{"compound": "NiAl (nickel monoaluminide)", "space_group": "Pm-3m", "system": "Mo impurity, Δμ_i ≤ 0 and vacancy E_f ≥ 0 as the only bounds on the rich limits, no limits from other compounds", "method": "PBEsol on r2SCAN geometries", "remark": "the same calculation in r2SCAN missed its lab check; this route is in doubt", "equilibrium activation energy of diffusion by Ni vacancies, from its most stable site (Ni-rich) [eV]": 4.70, "equilibrium activation energy of diffusion by Ni vacancies, from its most stable site (Al-rich) [eV]": 2.56}
{"compound": "NiSi (nickel monosilicide)", "space_group": "Pnma", "system": "Ag impurity, Δμ_i ≤ 0 and vacancy E_f ≥ 0 as the only bounds on the rich limits, no limits from other compounds", "method": "PBEsol on r2SCAN geometries", "remark": "the same calculation in r2SCAN missed its lab check; this route is in doubt", "equilibrium activation energy of diffusion by Ni vacancies, from its most stable site (Ni-rich) [eV]": 6.09, "equilibrium activation energy of diffusion by Si vacancies, from its most stable site (Ni-rich) [eV]": 2.27, "equilibrium activation energy of diffusion by Ni vacancies, from its most stable site (Si-rich) [eV]": 3.28, "equilibrium activation energy of diffusion by Si vacancies, from its most stable site (Si-rich) [eV]": 4.18}